{"compound": "Y3LuSi4", "space_group": "Cm", "method": "BLYP", "remark": "doubtful: it includes the strain energy of another functional's geometry", "energy of mixing from YSi and LuSi in the Cmcm structure [meV/atom]": 4.716}
{"compound": "ScRhZn4", "space_group": "F-43m", "system": "neutral Sc vacancy, 24-atom cell, from the pure elements", "method": "DFT (PBEsol)", "defect formation energy [eV]": 4.20}
{"compound": "silver zinc gallium sulfide (AgZn2GaS4)", "system": "thin film exposing the (100) face, film thickness ca. 11 Å, Miller indices {110} referred to the underlying tetragonal lattice", "method": "SOGGA", "electron affinity [eV]": 4.62}
{"compound": "Au3Sn2Ge2", "space_group": "C2/m", "system": "(001) surface, 12.5 Å film", "method": "hybrid DFT (HSE06)", "theoretical band gap [eV]": 0.00}